Simulation summary

| Crystal | System | Functional | Remark | Quadrupole coupling C_Q of ¹⁷O [MHz] | Field-gradient asymmetry η |
|---|---|---|---|---|---|
| glassy InGaZnO₄ | O atom (bonded to 1 In, 1 Ga and 2 Zn; 3.13 Å from the defect) at an O vacancy holding two H (charge +2; as one H on metal and a hydroxyl; the missing O was bonded to 1 In, 1 Ga and 1 Zn; nearest metals Ga at 1.8 Å, In at 2.4 Å, Zn at 2.5 Å, Zn at 3.0 Å and Ga at 3.6 Å) | r²SCAN | such values missed their lab check; a learned potential made the glass | 3.68 | 0.24 |